First-principles data

r2SCAN+rVV10 gives the in-layer Cr interstitial defect in free-standing ML 2H-WSe2 (remark: the same atoms are lower as another defect; not checked against measurements) a binding energy of the free neutral atom to the sheet (positive if bound) of -0.34 eV.

ωB97M-V/SMD//B3LYP-D4 predicts that the aqueous cleavage of the Si-F bond of Si(OSiH3)3-F (a cluster model of fluorinated SiO2) by water (helped by HF) (3 further explicit waters, etchant at 1 mol/L, associative path) (remark: this method missed its lab check; in ωB97M-V/SMD it lies below a neighboring minimum, so is no barrier from that side) has a Gibbs free energy difference ΔG at 25 °C of transition state 1 (Si-O formation accompanied by H transfer) with respect to the sum of the isolated reactants of 63.0 kJ/mol.

ωB97X-D3(BJ) predicts that gaseous SiClBrI⁺ (singlet, cation of: bromochloroiodosilyl radical) has a Si–Cl distance of 1.958 angstrom, a Si–Br distance of 2.105 angstrom, a Si–I distance of 2.298 angstrom, a θ(Br–Si–Cl) of 118 °, a θ(Br–Si–I) of 122 ° and a θ(Cl–Si–I) of 120 °.

DFT (LDA) gives a rutile cell of 8 TiO2 formula units with 2 Ti replaced with Y and 1 O atom removed (lowest arrangement found, (001) film at 0% biaxial strain, space group Imm2) (remark: not checked against measurements) an E(strained) − E(stress-free) of 0.0 meV per formula unit and an average in-plane normal stress (positive in tension) of 0.0 GPa.

r2SCAN+rVV10 gives the reaction Si-CH3 + HCl → Si-Cl + CH4 of one molecule with one Si-CH3 bond in hydrogenated amorphous silicon carbide (SiC:H) with 42% H (modelled as Si40C44H60) (at one 1.87 Å bond picked for a low transition state, with the attacked Si bonded to 1 H and 3 C, and the leaving C to 3 H and 1 Si at angles of 107°, 112° and 114° to the bond, with the molecule beside it, before it reacts) (remark: the glass is a bond-switching model) an interatomic distance from the attacked Si center to the leaving-group C of 1.88 angstrom, a Si–Cl distance (attacked atom to the molecule's Cl) of 3.36 angstrom, a separation between the incoming molecule's Cl and the transferred H of 1.28 angstrom and a separation between the departing carbon and the hydrogen being transferred of 2.77 angstrom.

RPBE predicts that substitutional Ru on the Al sublattice paired with a single Al vacancy in Ru2Al3 (I4/mmm) (remark: not checked against measurements; its lowest form is Ru vacancy plus 2 × Ru on Al's site; uses lower magnetic states in which it wasn't relaxed) has a complex binding energy for Ru vacancy and 2 × Ru on Al's site (isolated defects minus complex) of 2.29 eV.

r2SCAN+rVV10 gives GaN(0001), with OH on three in four of the top Ga atoms and H2O on the rest, after adsorbing 1.0 HF per nm² (1.05 nm² cell) (remark: the polar slab has an unscreened field; the starting surface has a lower form) a valence band edge of the top half of the slab, referenced to the vacuum level of -6.65 eV and a lowest unoccupied state in the upper half of the slab, referenced to the vacuum level of -3.17 eV.

HSE06 on r2SCAN geometries gives a Zn atom (bonded to 4 O; 3.44 Å from the defect) at an O vacancy holding one H (charge +1; as H on metal; the missing O was bonded to 3 Ga and 1 Zn; nearest metals Ga at 1.8 Å, Ga at 2.2 Å, Ga at 2.3 Å, Zn at 2.3 Å and Ga at 2.9 Å) in amorphous multicomponent oxide with In, Ga and Zn cations in a mole ratio of 1:3:2 (remark: such values missed their lab check; a learned potential made the glass) a zinc-67 quadrupolar coupling C_Q of 43.2 MHz.